Calculated properties

a V_O filled by two H in amorphous In-Zn-O, In:Zn = 1:3 (site average) was studied in DD-PBE0 (remark: a learned potential made the glass; not checked against measurements; in r2SCAN it would probably ionise first at some sites; a larger cell would probably lower r2SCAN's barrier at some sites), where its lowest energy barrier for converting two metal-bonded hydrogen atoms into one metal-bonded hydrogen and a hydroxyl group in a single hop (charge state 0) equals 1.30 eV.
an O vacancy holding one H in amorphous InGaZnO4 (mean over sites) was studied in HSE06 hybrid DFT (remark: a learned potential made the glass; not checked against measurements; in r2SCAN it would probably ionise first at some sites), where its lowest elementary-step barrier for H leaving a metal to become a hydroxyl, charge +1 equals 1.33 eV and its ΔE‡ of the lowest-barrier H hop among metals, defect charge +1 equals 1.88 eV.
V_O containing one H in amorphous In_2Ga_1Zn_1O_x (site average) was studied in HSE06 hybrid DFT (remark: a learned potential made the glass; not checked against measurements), where its lowest elementary-step barrier for H leaving a metal to become a hydroxyl, charge +1 equals 1.25 eV and its ΔE‡ of the lowest-barrier H hop among metals, defect charge +1 equals 1.72 eV.
V_O in a-In-Zn-O (In:Zn = 1:2) (site average) was studied in r2SCAN meta-GGA (remark: a learned potential made the glass; not checked against measurements), where its lowest vacancy hopping barrier for a single hop in the +2 charge state equals 0.48 eV.
Within HSE06 hybrid DFT, oxygen vacancy in amorphous indium–gallium–zinc oxide (In:Ga:Zn atomic ratio 4:2:3) (site average) (remark: a learned potential made the glass; not checked against measurements) is found to have a lowest vacancy hopping barrier for a single hop in the +2 charge state of 0.59 eV.
V_O containing one H in amorphous In_1Ga_1Zn_2O_x (mean over 5 sites with 1 In + 1 Ga + 2 Zn around the site) was studied in HSE06 hybrid DFT (remark: a learned potential made the glass; not checked against measurements), where its ΔE‡ of the lowest-barrier H hop among metals, defect charge +1 equals 1.88 eV.
an O vacancy holding one H in amorphous Ga-Zn oxide (Ga:Zn = 1:2) (mean over 4 sites with 1 Ga + 2 Zn around the site) was studied in HSE06 hybrid DFT (remark: a learned potential made the glass; not checked against measurements), where its lowest elementary-step barrier for H leaving a metal to become a hydroxyl, charge +1 equals 1.17 eV.
an O vacancy occupied by two H in amorphous In-Ga-Zn oxide with In:Ga:Zn = 10:1:1 (site average) was studied in HISS (remark: a learned potential made the glass; not checked against measurements; a larger cell would probably lower r2SCAN's barrier at most sites), where its minimum single-hop activation energy for 2 M–H → H2 (q = 0) equals 1.47 eV.